Formula	Space group	Method	Remark	Result	experiment
indium chromium telluride In2CrTe6	P-1, No. 2	r2SCAN+rVV10	-	maximum on-site magnetic moment 3.17 μB; net magnetization 0.00 T; energy gain of the FM state over the most stable alternative spin configuration -1 meV per magnetic atom	-
lanthanum nickel boride LaNiB	P-1, No. 2	r²SCAN	-	magnetic moment per atom 0.00 μ_B/atom	-
ordered BiSb1.5P1.5	P1, No. 1	r2SCAN+rVV10	-	theoretical band-gap energy 0.00 eV	-
magnesite (MgCO3)	R-3c, No. 167	r²SCAN	-	calculated density 3.02 g cm⁻³; energy above the lowest-energy combination of other phases -150 meV atom⁻¹; E_coh per atom 5.78 eV atom⁻¹	density = 2960 kg/m³, or 2.96 g/cm³ (298 K), cohesive energy = 2707.7 kJ/mol (enthalpy of atomisation at 298 K)
silver selenide Ag2Se	P4/nmm, No. 129	r2SCAN+rVV10	-	calculated density 8.36 g cm⁻³; E_coh per atom 3.12 eV atom⁻¹; electronic DOS g(E_F) 0.108 per eV per atom	Ag2Se (P212121): cohesive energy = 2.91 eV per atom (heats of formation); Ag2Se (α, orthorhombic, P212121): density = 8.25 g/cm³ (pycnometric)
Al2RhSe5	Cmcm	r2SCAN+rVV10	-	calculated density 4.67 g cm⁻³; energy above the lowest-energy combination of other phases 106 meV atom⁻¹; E_coh per atom 4.07 eV atom⁻¹; electronic DOS g(E_F) 0.19 per eV per atom	-
copper hafnium oxide Cu4HfO4	Pcca, No. 54	r²SCAN	-	volume 12.7 Å³/atom	-
Ti2(CN2)N2	P-3m1, No. 164	r2SCAN+rVV10	-	heat of formation -1.07 eV atom⁻¹	-
beryllium antimonide BeSb2	C2/c, No. 15	r2SCAN+rVV10	-	magnetic moment per atom 0.00 μ_B/atom	-
Ag2BiGeO5	P21/c, No. 14	r2SCAN+rVV10	-	volume 16.4 Å³/atom	-
lutetium yttrium copper germanide LuY3Cu4Ge4	P63mc, No. 186	r2SCAN+rVV10	-	volume 18.4 Å³/atom	-
Tl2OsCOBr2F3	P21/c, No. 14	r2SCAN+rVV10	-	compression modulus 17 GPa	-
yttrium bismuth cobalt oxide YBiCoO6	P312, No. 149	r2SCAN+U+rVV10	-	volume 12.4 Å³/atom	-
Ni-Pd-Au compound NiPd4Au6	C2/m, No. 12	GGA-PBEsol	the magnetic order is undecided	magnetic moment per atom 0.00 μ_B/atom	-
lithium chromium titanium nitride Li2CrTi3N6	Pm, No. 6	r²SCAN	-	maximum on-site magnetic moment 1.38 μB; net magnetization 0.00 T; energy gain of the FM state over the most stable alternative spin configuration -47 meV per magnetic atom	-
V-Mo compound VMo	Pm-3m, No. 221	r²SCAN	-	heat of formation -0.13 eV atom⁻¹	-